crystal	symmetry	system	method	remark	result
hexagonal GaAgHf4N2	P-6m2	-	DFT-LDA	-	electronic density of states near the Fermi level (within about 0.2 eV) 0.436 states/eV per atom
ScZr2MgN	P4/mmm	-	HSE06 hybrid DFT	-	cell volume per atom 18 A^3/atom
tetragonal CuRbCs4O2Te	P4/mmm	shear strain of +1.12% between the [110] and [001] directions	PBEsol+U	-	ΔE vs. the undeformed cell 0.061 meV per atom; shear stress τ 0.051 GPa
monoclinic In3AuBa2	Cm	at 8 GPa	r2SCAN meta-GGA	-	lattice parameter a 11.19 Å; lattice parameter b 4.925 Å; theoretical density 8.518 g cm⁻³; mean nearest-neighbour (NN) spacing 2.955 Å; shortest Au nearest-neighbour distance 2.728 Å; maximum first-shell Au–neighbour separation r_max 3.706 Å
monoclinic ordered YSn0.75Ge0.25	Cm	-	MACE-MPA-0 (machine-learned potential)	-	cell volume per atom 27 A^3/atom
tetragonal Nb4CN2	I-4m2	-	SOGGA	-	formation energy -1.0 eV atom⁻¹
wakefieldite (yttrium orthovanadate)	-	-	r²SCAN+rVV10	doubtful: it includes the strain energy of another functional's geometry	formation energy -3.3 eV atom⁻¹
cubic Cu4PtTi	F-43m	-	EAM (force field)	-	compression modulus 166 GPa
trigonal GaZn2Hf3	P-3m1	-	r2SCAN meta-GGA	-	ρλ along the c-axis 15.13 10⁻¹⁶ Ω m²
tetragonal strontium aluminum tantalate	P4/mmm	-	r2SCAN meta-GGA	-	calculated band gap 1.4 eV
pyrite platinum pernitride	-	+1.6% biaxial strain parallel to (001)	HSE06 hybrid DFT	-	calculated direct band gap 2.204 eV
tetragonal GaCu2TiLa	I-4m2	-	optB86b-vdW	-	cell volume per atom 18 A^3/atom
orthorhombic TiTeS2	Pmn21	-	r²SCAN+D3(BJ)	-	cell volume per atom 21 A^3/atom
trigonal ordered Mo0.5W0.5SeTe	P3m1	-	PBEsol+DMFT	-	calculated band gap 0.6 eV
rhombohedral ordered In0.5Al0.5P0.75As0.25	R3m	-	optB86b-vdW	-	cell volume per atom 24 A^3/atom
AgTlSe2	R-3m	+2.4% biaxial strain in the (11-20) plane, other dimensions held	DFT (PBEsol)	-	electronic density of states near the Fermi level (within about 0.2 eV) 0.688 states/eV per atom; average vF 5.199 10⁵ m/s; ΔE vs. the undeformed cell 11.02 meV per atom; average in-plane stress (tensile positive) 2.913 GPa